DFT results

With r2SCAN+rVV10, we obtain for NiSnSb2S6 [P21/c] a volume per atom of 21.6 Å³/atom.
Calculations on Cr1 Ge2 V1 [Fm-3m, No. 225] (non-spin-polarized) with r2SCAN yield a calculated bandgap of 0.00 eV.
Calculations on Hf2 Mn1 N1 O5 Sc1 [P31m, No. 157] with r2SCAN+U yield a ρ of 7.43 g/cm3, an energy relative to competing phases of 187 meV per atom and a N(E_F) of 0.15 per eV per atom.
Calculations on the (10-14) facet of Mg1 N2 Ti1 [R-3m, No. 166] with r2SCAN yield an ionization potential of 4.31 eV.
Calculations on Mo1 Nb2 O6 [P2_1/c, No. 14] with r2SCAN yield a volume per atom of 11.5 Å³/atom.
With r2SCAN, we obtain for As5 Cu2 K1 Li1 Mn5 [P4/nmm, No. 129] a volume per atom of 19.1 Å³/atom.
Calculations on O2 Zr1 [I4/m, No. 87] with r2SCAN yield a shear modulus G of 32 GPa and a Young's modulus of 87 GPa. Measurements on O2 Zr1 (monoclinic, P21/c) find a shear modulus of 96.3 GPa (polycrystal, 298 K). Measurements on O2 Zr1 (phase not stated) find a Young's modulus of 210 GPa (ceramic, sintered).
With r2SCAN, we obtain for Ba1 Sb12 V4 [Im-3, No. 204] a net magnetization of 0.00 Bohr magnetons per atom.
Calculations on H1 Tl1 V1 [P-1, No. 2] with r2SCAN yield a ρ of 9.16 g/cm3, an energy relative to competing phases of 65 meV per atom, a cohesive energy of 3.15 eV atom⁻¹ and a N(E_F) of 0.28 per eV per atom.
Calculations on Ge1 Mo1 O5 [P-1, No. 2] (non-spin-polarized) with r2SCAN+rVV10 yield a ρ of 5.59 g/cm3 and a cohesive energy of 5.44 eV atom⁻¹.
Calculations on Cs1 F13 Zr3 [P-3m1, No. 164] with r2SCAN yield a ΔE_f of -3.94 eV atom⁻¹.
Calculations on F1 Fe3 Ni1 O5 [C2, No. 5] with r2SCAN+U yield a ρ of 5.26 g/cm3 and an energy relative to competing phases of 29 meV per atom.
With r2SCAN, we obtain for Ga1 Mo3 O6 [R3, No. 146] a volume per atom of 12.1 Å³/atom.
With HSE06, with r2SCAN's spin-orbit correction, we obtain for chalcopyrite MgGeP2 (light: 520, lifetime: 1, gap: HSE06, bands: semilocal) a calculated absorber band gap in the cell of 2.11 eV. In the lab, MgGeP2 (sphalerite, F-43m) shows a band gap of 2.0 eV.
With r2SCAN, we obtain for Li1 Mn1 Te2 [P3m1, No. 156] a ΔE_f of -0.57 eV atom⁻¹.
With r2SCAN+rVV10, we obtain for S6 Sb2 Si3 [P-1, No. 2] a bulk modulus of 19 GPa.
With the RPA on a second structure type (on r2SCAN's orbitals), we obtain for rocksalt LiI (type: zinc blende) a ΔE_RPA (zinc blende − this structure) of -12 meV per atom and an abs(E_RPA − E_RPA(zinc blende)) of 12 meV per atom.
With r2SCAN+rVV10, we obtain for Hg2 O5 Zn3 [Cmc2_1, No. 36] a calculated bandgap of 0.00 eV.
Calculations on anti-Ruddlesden-Popper Ca4Sb2O with HSE06 yield a calculated minimum direct band gap of 1.84 eV.
Calculations on Ge3 In1 N3 [Pm, No. 6] with r2SCAN yield a ΔE_f of -0.05 eV atom⁻¹.
With r2SCAN, we obtain for Au2 Mo1 O6 Ru1 [P3, No. 143] a ΔE_f of -1.15 eV atom⁻¹.
Calculations on Ru3 W1 [P6_3/mmc, No. 194] with r2SCAN yield a volume per atom of 14.0 Å³/atom.
With diffusion Monte Carlo on cohesion (with LDA's fixed nodes), we obtain for tetragonal BaC2 [I4/mmm] a DMC cohesive energy of 5.85 eV atom⁻¹.
Calculations on C1 Fe2 Si1 Th1 [Cmcm, No. 63] with r2SCAN yield a bulk modulus of 144 GPa.